compound	symmetry	case	theory	result
ZrTa2W3C6	Cm	+1.6% uniaxial strain along [010], other dimensions held	PET-OMat-S (machine-learned potential)	E(ε) − E(0) 4.692 meV atom⁻¹; σ (uniaxial, tension positive) 8.167 GPa
Pt₂CoRuSi₈	P4mm, no. 99	on the lattice of RuCoNi2Si8	PW91	density of states within about 0.4 eV of the Fermi energy 0.255 states/eV per atom
InScYN₃	C2/m, no. 12	+0.75% shear strain between [010] and [001]	DFT (PBEsol)	calculated direct band gap 1.465 eV
GaAlO3	Pmn21	-	DFT (PBE)	conduction-band effective mass 0.38 mₑ
Sc₂SnTe₄	-	two-dimensional structure	revPBE	calculated direct band gap 0.928 eV
tungsten diarsenide (WAs₂)	P6₃/mmc, no. 194	-	MACE-MPA-0 (machine-learned potential)	atomic volume 18.9 A^3/atom
Li3V6O16	Pm	-	PBE+U	largest atomic spin magnetic moment 0.890 Bohr magnetons
ordered ZrS₁.₅Se₀.₅	P3m1, no. 156	on the lattice of Sn2S3Se	optB88-vdW	hole effective mass mh* harmonically averaged over directions 0.321 mₑ